DFT results

Ir3PtAl4 in P4/mmm, neutral antisite Al on the Pt sublattice (Al_Pt), 32-atom cell by DFT-PBEsol => density of states within about 0.4 eV of the Fermi level 0.237 states/eV per atom
NiB2VO6 in R-3, Cr incorporated on the Ni sublattice (Cr_Ni), 1 in 4 by DFT-PBEsol (remark: not the ground state) => density of states within about 0.4 eV of the Fermi level 0.365 states/eV per atom, spin polarisation near the Fermi level 77.27 %, net spin moment of the cell 13.99 μB, largest spin moment on one atom 2.556 μB
Ta2WVS8 in P3m1 by rVV10 => density of states within about 0.4 eV of the Fermi level 0.447 states/eV per atom, spin polarisation near the Fermi level -11.12 %, largest spin moment on one atom 0.860 μB
HfTa2Si2 in P4/mbm, neutral antisite Si on the Hf sublattice (Si_Hf), 40-atom cell by TM => density of states within about 0.4 eV of the Fermi level 0.331 states/eV per atom
Rb2PdAgF6 in I4/mmm by DFT-HSE06 (remark: doubtful: a missing or small moment may come from starting with too little spin, or none) => density of states within about 0.4 eV of the Fermi level 0.216 states/eV per atom
Zr3In2Al in P4/mmm, Sn incorporated on the Al sublattice (Sn_Al), 1 in 4 by DFT (LDA) => density of states within about 0.4 eV of the Fermi level 0.692 states/eV per atom
Sr2Pd4PSb3 in P-4m2, As incorporated on the P sublattice (As_P), 1 in 4 by DFT-r2SCAN => density of states within about 0.4 eV of the Fermi level 0.459 states/eV per atom
HfZrCTe in P6_3mc by DFT-HSE06 => density of states within about 0.4 eV of the Fermi level 0.213 states/eV per atom
Ti2Ag in I4/mmm, Rh substituting for Ag, 1 in 9 by DFT-HSE06 => density of states within about 0.4 eV of the Fermi level 0.402 states/eV per atom
L12 VPd3, Pb incorporated on the vanadium sublattice (Pb_V), 1 in 8 by HSEsol (remark: not the ground state; doubtful: the run may have ended in a false, metastable or unconverged electronic or spin state) => density of states within about 0.4 eV of the Fermi level 0.421 states/eV per atom, spin polarisation near the Fermi level 26.44 %, net spin moment of the cell 12.09 μB, largest spin moment on one atom 2.034 μB
Mn3AlTe6 in P1 by DFT-PBEsol => density of states within about 0.4 eV of the Fermi level 0.633 states/eV per atom, spin polarisation near the Fermi level -14.27 %, largest spin moment on one atom 3.478 μB
CaRuC in P4/nmm by WC => density of states within about 0.4 eV of the Fermi level 0.467 states/eV per atom